DFT results

Task: estimate the r²SCAN result for SrCu2Ga (R-3m).
Answer: high-frequency edge of the phonon DOS 250 1/cm, average phonon wavenumber 132 1/cm, Θ_D from the first moment of the phonon DOS 254 K, largest frequency gap in the phonon band structure 7 1/cm, zero-point energy correction 24.6 meV atom⁻¹ and specific heat at constant volume at 298 K 0.337 J g⁻¹ K⁻¹

Q: What does r²SCAN give for WRu3 (P63/mmc)?
A: The high-frequency edge of the phonon DOS is 267 1/cm, the average phonon wavenumber is 170 1/cm, the Θ_D from the first moment of the phonon DOS is 327 K, the largest frequency gap in the phonon band structure is 0 1/cm, the zero-point energy correction is 31.7 meV atom⁻¹ and the specific heat at constant volume at 298 K is 0.193 J g⁻¹ K⁻¹.

Q: What does r²SCAN give for Na3LiP2O7 (C2221)?
A: The high-frequency edge of the phonon DOS is 1199 1/cm, the highest LO phonon frequency at Γ is 1199 1/cm, the average phonon wavenumber is 442 1/cm, the Θ_D from the first moment of the phonon DOS is 849 K, the largest frequency gap in the phonon band structure is 151 1/cm and the zero-point energy correction is 82.3 meV atom⁻¹.

Task: estimate the r²SCAN+rVV10 result for C6H6NO8PrS (P-1).
Answer: high-frequency edge of the phonon DOS 3517 1/cm, highest LO phonon frequency at Γ 3517 1/cm, average phonon wavenumber 913 1/cm, Θ_D from the first moment of the phonon DOS 1751 K, largest frequency gap in the phonon band structure 1519 1/cm and zero-point energy correction 169.7 meV atom⁻¹

Task: estimate the r²SCAN result for Cs2PdF6 (Fm-3m).
Answer: high-frequency edge of the phonon DOS 615 1/cm, highest LO phonon frequency at Γ 615 1/cm, average phonon wavenumber 239 1/cm, Θ_D from the first moment of the phonon DOS 458 K, largest frequency gap in the phonon band structure 244 1/cm and zero-point energy correction 44.4 meV atom⁻¹

Task: estimate the r²SCAN+rVV10 result for LiTl2RhBr6 (P-3m1).
Answer: high-frequency edge of the phonon DOS 344 1/cm, highest LO phonon frequency at Γ 344 1/cm, average phonon wavenumber 117 1/cm, Θ_D from the first moment of the phonon DOS 224 K, largest frequency gap in the phonon band structure 38 1/cm and zero-point energy correction 21.7 meV atom⁻¹

Task: estimate the r²SCAN result for Na2O2 (P-62m).
Answer: high-frequency edge of the phonon DOS 863 1/cm, average phonon wavenumber 290 1/cm, Θ_D from the first moment of the phonon DOS 557 K, largest frequency gap in the phonon band structure 370 1/cm, zero-point energy correction 54.0 meV atom⁻¹ and specific heat at constant volume at 298 K 1.07 J g⁻¹ K⁻¹

Task: estimate the r²SCAN+rVV10 result for Pt2Se3 (R-3m).
Answer: high-frequency edge of the phonon DOS 229 1/cm, average phonon wavenumber 159 1/cm, Θ_D from the first moment of the phonon DOS 305 K, largest frequency gap in the phonon band structure 0 1/cm, zero-point energy correction 29.6 meV atom⁻¹ and specific heat at constant volume at 298 K 0.188 J g⁻¹ K⁻¹

Q: What does r²SCAN+rVV10 give for Ca2MgSbAs (Cmc21)?
A: The high-frequency edge of the phonon DOS is 303 1/cm, the highest LO phonon frequency at Γ is 303 1/cm, the average phonon wavenumber is 161 1/cm, the Θ_D from the first moment of the phonon DOS is 308 K, the largest frequency gap in the phonon band structure is 0 1/cm and the zero-point energy correction is 29.9 meV atom⁻¹.

Q: What does r²SCAN+U give for AgMo(SO4)2 (C2/m)?
A: The high-frequency edge of the phonon DOS is 1285 1/cm and the highest LO phonon frequency at Γ is 1285 1/cm.

Task: estimate the r²SCAN result for FeGa (R-3m).
Answer: high-frequency edge of the phonon DOS 304 1/cm, average phonon wavenumber 175 1/cm, Θ_D from the first moment of the phonon DOS 337 K, largest frequency gap in the phonon band structure 11 1/cm, zero-point energy correction 32.6 meV atom⁻¹ and specific heat at constant volume at 298 K 0.372 J g⁻¹ K⁻¹

Task: estimate the r²SCAN+rVV10 result for europium(II) iodide (EuI2) (Pbca).
Answer: high-frequency edge of the phonon DOS 133 1/cm, highest LO phonon frequency at Γ 133 1/cm, average phonon wavenumber 73 1/cm, Θ_D from the first moment of the phonon DOS 140 K, largest frequency gap in the phonon band structure 0 1/cm and zero-point energy correction 13.6 meV atom⁻¹

Q: What does r²SCAN+rVV10 give for C10H16O4S2 (P-1)?
A: The high-frequency edge of the phonon DOS is 3133 1/cm, the highest LO phonon frequency at Γ is 3133 1/cm, the average phonon wavenumber is 1185 1/cm, the Θ_D from the first moment of the phonon DOS is 2273 K, the largest frequency gap in the phonon band structure is 1266 1/cm and the zero-point energy correction is 220.3 meV atom⁻¹.

Task: estimate the r²SCAN+U result for BaCo2(PO4)2 (P21/c).
Answer: high-frequency edge of the phonon DOS 1148 1/cm, highest LO phonon frequency at Γ 1148 1/cm, average phonon wavenumber 440 1/cm, Θ_D from the first moment of the phonon DOS 844 K, largest frequency gap in the phonon band structure 295 1/cm and zero-point energy correction 81.9 meV atom⁻¹

Q: What does r²SCAN give for Sr2Fe3O3Se2 (Pbam)?
A: The high-frequency edge of the phonon DOS is 577 1/cm, the highest LO phonon frequency at Γ is 577 1/cm, the average phonon wavenumber is 209 1/cm, the Θ_D from the first moment of the phonon DOS is 401 K, the largest frequency gap in the phonon band structure is 25 1/cm and the zero-point energy correction is 38.8 meV atom⁻¹.

Task: estimate the r²SCAN result for Sr7Zr(BO3)6 (R-3).
Answer: high-frequency edge of the phonon DOS 1393 1/cm, highest LO phonon frequency at Γ 1393 1/cm, average phonon wavenumber 461 1/cm, Θ_D from the first moment of the phonon DOS 884 K, largest frequency gap in the phonon band structure 183 1/cm and zero-point energy correction 85.7 meV atom⁻¹

Task: estimate the r²SCAN+U result for La2CoGeO6 (P21/c).
Answer: high-frequency edge of the phonon DOS 693 1/cm, average phonon wavenumber 317 1/cm, Θ_D from the first moment of the phonon DOS 609 K, largest frequency gap in the phonon band structure 18 1/cm, zero-point energy correction 59.0 meV atom⁻¹ and specific heat at constant volume at 298 K 0.397 J g⁻¹ K⁻¹

Task: estimate the r²SCAN result for potassium tetrafluoroindate (KInF4) (Pnma).
Answer: high-frequency edge of the phonon DOS 560 1/cm, average phonon wavenumber 228 1/cm, Θ_D from the first moment of the phonon DOS 437 K, largest frequency gap in the phonon band structure 62 1/cm, zero-point energy correction 42.3 meV atom⁻¹ and specific heat at constant volume at 298 K 0.573 J g⁻¹ K⁻¹

Task: estimate the r²SCAN result for Ba3In2O5Cl2 (I4/mmm).
Answer: high-frequency edge of the phonon DOS 730 1/cm and highest LO phonon frequency at Γ 730 1/cm

Q: What does r²SCAN give for IrGeP (Pmn21) (remark: may be too low, without LO-TO splitting)?
A: The high-frequency edge of the phonon DOS is 457 1/cm.

Task: estimate the r²SCAN+rVV10 result for NaAcPo2 (R-3m).
Answer: high-frequency edge of the phonon DOS 154 1/cm, highest LO phonon frequency at Γ 154 1/cm, average phonon wavenumber 80 1/cm, Θ_D from the first moment of the phonon DOS 154 K, largest frequency gap in the phonon band structure 0 1/cm and zero-point energy correction 14.9 meV atom⁻¹

Task: estimate the r²SCAN+rVV10 result for GeBr2F10 (P21/c).
Answer: high-frequency edge of the phonon DOS 731 1/cm, highest LO phonon frequency at Γ 731 1/cm, average phonon wavenumber 292 1/cm, Θ_D from the first moment of the phonon DOS 561 K, largest frequency gap in the phonon band structure 39 1/cm and zero-point energy correction 54.4 meV atom⁻¹

Task: estimate the r²SCAN+rVV10 result for KInTe2 (I4/mcm).
Answer: high-frequency edge of the phonon DOS 192 1/cm, average phonon wavenumber 100 1/cm, Θ_D from the first moment of the phonon DOS 192 K, largest frequency gap in the phonon band structure 0 1/cm, zero-point energy correction 18.6 meV atom⁻¹ and specific heat at constant volume at 298 K 0.238 J g⁻¹ K⁻¹

Task: estimate the r²SCAN result for Ca2ZrSnO6 (R3).
Answer: high-frequency edge of the phonon DOS 760 1/cm, highest LO phonon frequency at Γ 760 1/cm, average phonon wavenumber 334 1/cm, Θ_D from the first moment of the phonon DOS 640 K, largest frequency gap in the phonon band structure 104 1/cm and zero-point energy correction 62.1 meV atom⁻¹